{"compound": "wurtz-stannite copper cadmium tin sulphide", "method": "r2SCAN", "lowest energy change on exchanging the positions of two dissimilar atoms [eV]": 0.27}
{"compound": "PdSnSe", "space_group": "P213", "method": "r2SCAN", "lowest energy change on exchanging the positions of two dissimilar atoms [eV]": 2.56}
{"compound": "Ag2ZnSiSe4", "space_group": "#7", "system": "elements: metals", "method": "r2SCAN+rVV10", "lowest energy change on exchanging the positions of two dissimilar atoms [eV]": 0.43}
{"compound": "Y2MgSe4", "space_group": "Fd-3m", "method": "r2SCAN", "lowest energy change on exchanging the positions of two dissimilar atoms [eV]": 1.10}